Simulation summary

Calculations on Ru-site Fe in tetragonal PtRuTa2 in I4/mmm (1 in 8) with r2SCAN+rVV10 yield a DOS within ~0.4 eV of EF of 0.694 states/eV per atom. With DFT (r2SCAN), we obtain for monoclinic Pt3Si in C2/m a DOS within ~0.4 eV of EF of 0.301 states/eV per atom.